Simulation summary

Calculations on Sr2ZnSn3 in P63/mmc with r2SCAN yield an avg. Bader vol. (Sr) of 21.4 Å^3, an avg. Bader vol. (Zn) of 22.7 Å^3 and an avg. Bader vol. (Sn) of 39.1 Å^3.
Calculations on CaHfBr₆ (calcium hafnium bromide) in #162 with r²SCAN+rVV10 yield an avg. Bader vol. (Ca) of 14.0 Å^3, an avg. Bader vol. (Hf) of 12.4 Å^3 and an avg. Bader vol. (Br) of 39.6 Å^3.
Calculations on CrTiF6 in P-1 with r²SCAN+U yield an avg. Bader vol. (Cr) of 7.5 Å^3, an avg. Bader vol. (Ti) of 8.0 Å^3 and an avg. Bader vol. (F) of 14.1 Å^3.
Calculations on Ge₅Te₆ in #12 with r²SCAN+rVV10 yield an avg. Bader vol. (Ge) of 19.2 Å^3 and an avg. Bader vol. (Te) of 33.3 Å^3.
Calculations on BaNiZn4 in Immm with r2SCAN yield an avg. Bader vol. (Ba) of 30.1 Å^3, an avg. Bader vol. (Ni) of 12.9 Å^3 and an avg. Bader vol. (Zn) of 20.5 Å^3.
Calculations on the Mg-Ir-Pd compound Mg₂IrPd in #123 with r2SCAN yield an avg. Bader vol. (Mg) of 5.1 Å^3, an avg. Bader vol. (Ir) of 26.4 Å^3 and an avg. Bader vol. (Pd) of 24.1 Å^3.
Calculations on the La-Ti-Fe compound LaTi₂Fe₉ in #166 with r2SCAN yield an avg. Bader vol. (La) of 19.3 Å^3, an avg. Bader vol. (Ti) of 11.6 Å^3 and an avg. Bader vol. (Fe) of 14.4 Å^3.
Calculations on the Sr-Pd-Ga-Sn compound SrPd₄GaSn₂ in #166 with r2SCAN yield an avg. Bader vol. (Sr) of 20.2 Å^3, an avg. Bader vol. (Pd) of 21.2 Å^3, an avg. Bader vol. (Ga) of 12.0 Å^3 and an avg. Bader vol. (Sn) of 22.4 Å^3.
Calculations on Ba2Zn5Al3 in P-4m2 with r2SCAN yield an avg. Bader vol. (Ba) of 26.6 Å^3, an avg. Bader vol. (Zn) of 21.2 Å^3 and an avg. Bader vol. (Al) of 21.9 Å^3.
Calculations on VNi₃Se₃S in #160 with r2SCAN yield an avg. Bader vol. (Ni) of 13.6 Å^3, an avg. Bader vol. (V) of 9.7 Å^3, an avg. Bader vol. (Se) of 27.2 Å^3 and an avg. Bader vol. (S) of 24.0 Å^3.
With r2SCAN, we obtain for Ca2Pt3Ge in R-3m an avg. Bader vol. (Ca) of 12.7 Å^3, an avg. Bader vol. (Pt) of 23.0 Å^3 and an avg. Bader vol. (Ge) of 16.4 Å^3.
With r2SCAN, we obtain for the Pt-Cu-Al compound Pt₃CuAl in #63 an avg. Bader vol. (Pt) of 18.5 Å^3, an avg. Bader vol. (Cu) of 10.1 Å^3 and an avg. Bader vol. (Al) of 4.8 Å^3.
With r2SCAN, we obtain for the Zr-Co-Ru compound Zr₃Co₂Ru in #123 an avg. Bader vol. (Zr) of 14.0 Å^3, an avg. Bader vol. (Co) of 18.5 Å^3 and an avg. Bader vol. (Ru) of 21.8 Å^3.
Calculations on C₉H₁₃F₆N₂O₂PRu in #1 with r²SCAN+rVV10 yield an avg. Bader vol. (N) of 11.9 Å^3, an avg. Bader vol. (H) of 5.1 Å^3, an avg. Bader vol. (Ru) of 14.3 Å^3, an avg. Bader vol. (C) of 9.1 Å^3, an avg. Bader vol. (P) of 2.1 Å^3 and an avg. Bader vol. (O) of 16.4 Å^3.
With r²SCAN+U+rVV10, we obtain for RbFeBr₄ (rubidium iron bromide) in #11 an avg. Bader vol. (Rb) of 28.2 Å^3, an avg. Bader vol. (Fe) of 12.3 Å^3 and an avg. Bader vol. (Br) of 41.3 Å^3.
Calculations on YUCl₆ (yttrium uranium chloride) in #148 with r²SCAN+U yield an avg. Bader vol. (Y) of 14.1 Å^3, an avg. Bader vol. (U) of 22.0 Å^3 and an avg. Bader vol. (Cl) of 33.8 Å^3.